Calculations on the Ta-V-W compound TaV₆W₅ in Immm, no. 71 with r²SCAN yield an optical absorption per unit volume of a small spherical particle in water between 400 and 700 nm of 11 μm²/μm³ and an optical absorption per unit volume of a small spherical particle in water between 700 and 1350 nm of 5.2 μm²/μm³. With r²SCAN, we obtain for Mn2FeRh3 in P4/mmm an optical absorption per unit volume of a small spherical particle in water between 400 and 700 nm of 12 μm²/μm³ and an optical absorption per unit volume of a small spherical particle in water between 700 and 1350 nm of 5.1 μm²/μm³. With r²SCAN, we obtain for the Ta-Nb-Rh compound Ta₄NbRh in Cmmm, no. 65 an optical absorption per unit volume of a small spherical particle in water between 400 and 700 nm of 10 μm²/μm³ and an optical absorption per unit volume of a small spherical particle in water between 700 and 1350 nm of 3.2 μm²/μm³. Calculations on the Ti-Ni-Ru compound Ti₅Ni₄Ru in P4/mmm, no. 123 with r²SCAN yield an optical absorption per unit volume of a small spherical particle in water between 400 and 700 nm of 9.7 μm²/μm³ and an optical absorption per unit volume of a small spherical particle in water between 700 and 1350 nm of 8.0 μm²/μm³. Calculations on the In-Sn-Bi compound In₃SnBi in C2/m, no. 12 with r²SCAN+rVV10 yield an optical absorption per unit volume of a small spherical particle in water between 400 and 700 nm of 6.0 μm²/μm³ and an optical absorption per unit volume of a small spherical particle in water between 700 and 1350 nm of 1.4 μm²/μm³. With r²SCAN, we obtain for the Ti-Cu-Al compound TiCu₄Al in Cmmm, no. 65 an optical absorption per unit volume of a small spherical particle in water between 400 and 700 nm of 11 μm²/μm³ and an optical absorption per unit volume of a small spherical particle in water between 700 and 1350 nm of 4.1 μm²/μm³. With r²SCAN, we obtain for the lanthanum gold zinc germanide LaAu₂ZnGe in I4̄m2, no. 119 an optical absorption per unit volume of a small spherical particle in water between 400 and 700 nm of 18 μm²/μm³ and an optical absorption per unit volume of a small spherical particle in water between 700 and 1350 nm of 4.7 μm²/μm³. With r²SCAN, we obtain for Zr₂InC MAX phase an optical absorption per unit volume of a small spherical particle in water between 400 and 700 nm of 15 μm²/μm³ and an optical absorption per unit volume of a small spherical particle in water between 700 and 1350 nm of 5.4 μm²/μm³. With r²SCAN, we obtain for α-Ti₃SiC₂ an optical absorption per unit volume of a small spherical particle in water between 400 and 700 nm of 13 μm²/μm³ and an optical absorption per unit volume of a small spherical particle in water between 700 and 1350 nm of 4.5 μm²/μm³. Calculations on NiRu₃As₆P₂ in P2/m, no. 10 with r²SCAN yield an optical absorption per unit volume of a small spherical particle in water between 400 and 700 nm of 6.5 μm²/μm³ and an optical absorption per unit volume of a small spherical particle in water between 700 and 1350 nm of 3.0 μm²/μm³. Calculations on the zirconium copper phosphide Zr₉Cu₂P₄ in P4/mbm, no. 127 with r²SCAN yield an optical absorption per unit volume of a small spherical particle in water between 400 and 700 nm of 15 μm²/μm³ and an optical absorption per unit volume of a small spherical particle in water between 700 and 1350 nm of 6.0 μm²/μm³. With r²SCAN, we obtain for the Sc-Ni-Pd-Ga compound ScNiPdGa in F4̄3m, no. 216 an optical absorption per unit volume of a small spherical particle in water between 400 and 700 nm of 21 μm²/μm³ and an optical absorption per unit volume of a small spherical particle in water between 700 and 1350 nm of 6.4 μm²/μm³. With r²SCAN, we obtain for the Sr-Pd-In compound SrPd₂In₂ in C2/m, no. 12 an optical absorption per unit volume of a small spherical particle in water between 400 and 700 nm of 32 μm²/μm³ and an optical absorption per unit volume of a small spherical particle in water between 700 and 1350 nm of 5.3 μm²/μm³. With r²SCAN, we obtain for the scandium niobium silicide ScNbSi in I4/mmm, no. 139 an optical absorption per unit volume of a small spherical particle in water between 400 and 700 nm of 15 μm²/μm³ and an optical absorption per unit volume of a small spherical particle in water between 700 and 1350 nm of 6.0 μm²/μm³. Calculations on the gold tin silicide Au₃Sn₂Si in C2/c, no. 15 with r²SCAN yield an optical absorption per unit volume of a small spherical particle in water between 400 and 700 nm of 16 μm²/μm³ and an optical absorption per unit volume of a small spherical particle in water between 700 and 1350 nm of 4.7 μm²/μm³. With r²SCAN+rVV10, we obtain for the tin selenide Sn₃Se₄ in C2/m, no. 12 an optical absorption per unit volume of a small spherical particle in water between 400 and 700 nm of 9.0 μm²/μm³ and an optical absorption per unit volume of a small spherical particle in water between 700 and 1350 nm of 8.2 μm²/μm³. With r²SCAN, we obtain for the Ni-Ir-Pt compound Ni₄IrPt₄ in I4/mmm, no. 139 an optical absorption per unit volume of a small spherical particle in water between 400 and 700 nm of 12 μm²/μm³ and an optical absorption per unit volume of a small spherical particle in water between 700 and 1350 nm of 2.8 μm²/μm³. With r²SCAN, we obtain for the Ti-Mo-Ga compound Ti₄Mo₃Ga in Pmmm, no. 47 an optical absorption per unit volume of a small spherical particle in water between 400 and 700 nm of 12 μm²/μm³ and an optical absorption per unit volume of a small spherical particle in water between 700 and 1350 nm of 4.4 μm²/μm³. With r²SCAN, we obtain for the Y-Sc-Zr compound YSc₂Zr₂ in P4/mbm, no. 127 an optical absorption per unit volume of a small spherical particle in water between 400 and 700 nm of 13 μm²/μm³ and an optical absorption per unit volume of a small spherical particle in water between 700 and 1350 nm of 4.5 μm²/μm³. With r²SCAN, we obtain for the nickel iron germanide Ni₂FeGe in P4/mmm, no. 123 an optical absorption per unit volume of a small spherical particle in water between 400 and 700 nm of 13 μm²/μm³ and an optical absorption per unit volume of a small spherical particle in water between 700 and 1350 nm of 3.0 μm²/μm³. With r²SCAN, we obtain for the niobium sulfide Nb₃S in I4̄2m, no. 121 an optical absorption per unit volume of a small spherical particle in water between 400 and 700 nm of 9.5 μm²/μm³ and an optical absorption per unit volume of a small spherical particle in water between 700 and 1350 nm of 3.0 μm²/μm³. With r²SCAN, we obtain for the strontium gold zinc germanide Sr₂AuZn₄Ge₃ in P4̄m2, no. 115 an optical absorption per unit volume of a small spherical particle in water between 400 and 700 nm of 13 μm²/μm³ and an optical absorption per unit volume of a small spherical particle in water between 700 and 1350 nm of 7.9 μm²/μm³. With r²SCAN, we obtain for the Mg-Rh-In compound Mg₂Rh₃In₃ in Immm, no. 71 an optical absorption per unit volume of a small spherical particle in water between 400 and 700 nm of 19 μm²/μm³ and an optical absorption per unit volume of a small spherical particle in water between 700 and 1350 nm of 7.1 μm²/μm³. Calculations on the Sc-Mg-Hf compound ScMg₂Hf in P4mm, no. 99 with r²SCAN yield an optical absorption per unit volume of a small spherical particle in water between 400 and 700 nm of 14 μm²/μm³ and an optical absorption per unit volume of a small spherical particle in water between 700 and 1350 nm of 3.9 μm²/μm³.